[PBEsol at r2SCAN's lattice] θ-Al2O3 (C2/m), Si on Al's site next to a vacancy of O, charge +1, at a 3-fold site of O, C1 symmetry, atom: the defect's Si, with 3 O as neighbours: highest single-atom vibrational wavenumber with all other atoms frozen = 552 1/cm
[r2SCAN] hexagonal GaN, Ga–P defect pair (Ga_{i}–P_{N}), charge +1, C1 symmetry, atom: the defect's P, with 5 Ga as neighbours: highest single-atom vibrational wavenumber with all other atoms frozen = 462 1/cm, ν̃_E (intermediate-stiffness axis, all other atoms fixed) = 390 1/cm, lowest vibrational wavenumber from the single-atom partial Hessian (all other atoms frozen) = 374 1/cm
[r2SCAN] 2H-WS2 (P6_3/mmc, No. 194), C dopant on a S site (C_{S}), 2H polytype, at the measured lattice, charge -1, C3v symmetry, atom: the defect's C, with 3 W as neighbours: highest single-atom vibrational wavenumber with all other atoms frozen = 624 1/cm, ν̃_E (intermediate-stiffness axis, all other atoms fixed) = 618 1/cm, lowest vibrational wavenumber from the single-atom partial Hessian (all other atoms frozen) = 603 1/cm
[r2SCAN] 3C-SiC (F-43m), B on Si's site next to O on C's site, 3C polytype, charge +1, C3v symmetry, atom: the defect's O, with 3 Si as neighbours: highest single-atom vibrational wavenumber with all other atoms frozen = 492 1/cm, ν̃_E (intermediate-stiffness axis, all other atoms fixed) = 489 1/cm, lowest vibrational wavenumber from the single-atom partial Hessian (all other atoms frozen) = 415 1/cm
[r2SCAN] diamond-cubic Ge, O–C defect pair (O_{i}–C_{Ge}), at the measured lattice, charge 0, Cs symmetry, atom: the defect's C, with 4 Ge as neighbours: highest single-atom vibrational wavenumber with all other atoms frozen = 597 1/cm, ν̃_E (intermediate-stiffness axis, all other atoms fixed) = 517 1/cm, lowest vibrational wavenumber from the single-atom partial Hessian (all other atoms frozen) = 474 1/cm
[r2SCAN] HfSiO4 (I4_1/amd, No. 141), Si–B defect pair (Si_{Hf}–B_{Si}), charge -1, Cs symmetry, atom: the defect's B, with 4 O as neighbours: highest single-atom vibrational wavenumber with all other atoms frozen = 881 1/cm, ν̃_E (intermediate-stiffness axis, all other atoms fixed) = 852 1/cm, lowest vibrational wavenumber from the single-atom partial Hessian (all other atoms frozen) = 640 1/cm
[r2SCAN] HfZrO4 (Pc, No. 7), Sc–N defect pair (Sc_{Hf}–N_{O}), polar orthorhombic phase, Hf and Zr in alternate (001) planes, charge +3, at a 3-fold site of O, C1 symmetry, atom: the defect's N, with 2 O, 1 Sc and 1 Hf as neighbours: highest single-atom vibrational wavenumber with all other atoms frozen = 919 1/cm, ν̃_E (intermediate-stiffness axis, all other atoms fixed) = 724 1/cm, lowest vibrational wavenumber from the single-atom partial Hessian (all other atoms frozen) = 411 1/cm
[r2SCAN] rhombohedral LaAlO3, H–Mg defect pair (H_{i}–Mg_{Al}), charge 0, C1 symmetry, atom: the defect's H, with 1 O, 1 Mg and 2 La as neighbours (remark: may depend on the cell's size and k-points): highest single-atom vibrational wavenumber with all other atoms frozen = 3046 1/cm, ν̃_E (intermediate-stiffness axis, all other atoms fixed) = 1270 1/cm, lowest vibrational wavenumber from the single-atom partial Hessian (all other atoms frozen) = 1146 1/cm